First-principles data

Task: estimate the PBEsol result for a (010) slab of Sc₃AlN₄ [C2/m] (7.7-Å-thick slab).
Answer: surface energy σ 2.9 J/m2

Q: What does optB88-vdW give for the (110) surface of zinc-blende InSb [F-43m] (11.5 Å film) (remark: doubtful: it includes the strain energy of another functional's geometry)?
A: The surface energy σ is 0.5 J/m2.

Task: estimate the PBE+D3 result for a (100) slab of Ga₄AlP₅ [I-4] (17.4-Å-thick slab) (remark: doubtful: it includes the strain energy of another functional's geometry).
Answer: surface energy σ 1.3 J/m2

Q: What does LDA give for a (11-20) slab of In₂NAs [R3m] (5.8-Å-thick slab) (remark: doubtful: it includes the strain energy of another functional's geometry)?
A: The surface energy σ is 0.7 J/m2.

Q: What does MEAM (force field) give for a (11-20) slab of FePt [R-3m] (8.1-Å-thick slab)?
A: The surface energy σ is 2.6 J/m2.

Q: What does PBEsol give for a (110) slab of fluorite-type Al₂Cu (8.1-Å-thick slab)?
A: The surface energy σ is 1.5 J/m2.

Task: estimate the PBEsol result for a (010) slab of ferroelectric NaNO₂ (5.4-Å-thick slab).
Answer: surface energy σ 0.3 J/m2

Task: estimate the PBEsol result for a (110) slab of TiTaSi₄ [F222] (8.3-Å-thick slab).
Answer: surface energy σ 2.7 J/m2

Q: What does AM05 give for a (110) slab of FeNi₂ [I4/mmm] (3.6-Å-thick slab) (remark: doubtful: it includes the strain energy of another functional's geometry)?
A: The surface energy σ is 2.9 J/m2.

Task: estimate the PET-OMat-S (machine-learned potential) result for a (0001) slab of D019 Fe₃Ga (4.1-Å-thick slab).
Answer: surface energy σ 1.8 J/m2

Q: What does MACE-MPA-0 (machine-learned potential) give for a (10-10) slab of Cu₂Al₃ [P-3m1] (7.2-Å-thick slab)?
A: The surface energy σ is 1.3 J/m2.

Task: estimate the LDA result for a (010) slab of MnNiP [Pnma] (3.4-Å-thick slab).
Answer: surface energy σ 2.4 J/m2

Q: What does PBE give for a (001) slab of Ru₂Pt [Immm] (16.3-Å-thick slab) (remark: doubtful: it includes the strain energy of another functional's geometry)?
A: The surface energy σ is 3.2 J/m2.

Task: estimate the LDA result for a (110) slab of Heusler MnCo₂Si [Fm-3m] (7.8-Å-thick slab).
Answer: surface energy σ 2.6 J/m2

Task: estimate the PBEsol result for the (10-10) surface of ScInF6 [R-3] (4.9 Å film) (remark: doubtful: the cells may differ in a second way, such as a distortion that only some of them made, so their differences needn't come from the stated change).
Answer: surface energy σ 0.5 J/m2

Q: What does MACE-MPA-0 (machine-learned potential) give for the (110) surface of chalcopyrite AgInSe2 [I-42d] (4.3 Å film)?
A: The surface energy σ is 0.3 J/m2.

Task: estimate the PBE+D3(BJ) result for a (11-20) slab of MgSnN₂ [R3m] (5.1-Å-thick slab) (remark: doubtful: it includes the strain energy of another functional's geometry).
Answer: surface energy σ 1.7 J/m2

Task: estimate the PBEsol result for a (110) slab of tetragonal LaC₂ (11.0-Å-thick slab).
Answer: surface energy σ 0.6 J/m2

Task: estimate the PBE+D3(BJ) result for a (110) slab of chalcopyrite CuInSe₂ [I-42d] (4.1-Å-thick slab) (remark: doubtful: it includes the strain energy of another functional's geometry).
Answer: surface energy σ 0.6 J/m2

Task: estimate the PBEsol result for a (110) slab of CoTi [Pm-3m] (4.2-Å-thick slab) (remark: doubtful).
Answer: surface energy σ 2.0 J/m2

Q: What does PET-OMat-S (machine-learned potential) give for a (111) slab of fcc Co (12.2-Å-thick slab)?
A: The surface energy σ is 2.1 J/m2.
Experimentally, Co (Fm-3m) has a mean surface energy of 2.282 J/m² (high temperature, near melting point).

Task: estimate the PET-MAD-S 1.6 (machine-learned potential) result for a (010) slab of příbramite (CuSbSe₂) (10.1-Å-thick slab).
Answer: surface energy σ 0.3 J/m2

Q: What does LDA give for the (110) surface of TiGeSi [F222] (8.4 Å film) (remark: doubtful: it includes the strain energy of another functional's geometry)?
A: The surface energy σ is 2.2 J/m2.

Q: What does SevenNet-0+D3(BJ) (machine-learned potential) give for a (0001) slab of A-Gd₂O₃ (11.7-Å-thick slab)?
A: The surface energy σ is 1.1 J/m2.

Q: What does WC give for a (11-20) slab of Ga₂AlN₃ [P3m1] (9.5-Å-thick slab) (remark: doubtful: it includes the strain energy of another functional's geometry)?
A: The surface energy σ is 2.1 J/m2.

Task: estimate the PET-MAD-S 1.6 (machine-learned potential) result for a (11-20) slab of AlH₃ [R-3c] (9.0-Å-thick slab).
Answer: surface energy σ 0.7 J/m2

Q: What does r2SCAN give for a (111) slab of face-centered cubic Al (9.3-Å-thick slab)?
A: The surface energy σ is 0.9 J/m2.
When Al (Fm-3m) is measured, the mean surface energy is 1.08 J/m² (solid at melting point).

Q: What does r2SCAN give for a (110) slab of GeS₂-II (11.8-Å-thick slab) (remark: doubtful: it includes the strain energy of another functional's geometry)?
A: The surface energy σ is 0.6 J/m2.

Q: What does PBE give for a (100) slab of TiMo [Cmmm] (11.1-Å-thick slab)?
A: The surface energy σ is 2.5 J/m2.

Task: estimate the r2SCAN result for a (100) slab of theta-Al₂O₃ [C2/m] (17.4-Å-thick slab) (remark: doubtful: it includes the strain energy of another functional's geometry).
Answer: surface energy σ 0.9 J/m2
Experiment gives Al2O3 (phase not stated) a mean surface energy of 0.905 J/m² (polycrystal).

Task: estimate the MACE-MPA-0 (machine-learned potential) result for a (110) slab of β-LiPb (7.4-Å-thick slab).
Answer: surface energy σ 0.4 J/m2

Q: What does PBEsol give for the (001) surface of FeB-type TiSi [Pnma] (10.0 Å film) (remark: doubtful: it includes the strain energy of another functional's geometry)?
A: The surface energy σ is 2.7 J/m2.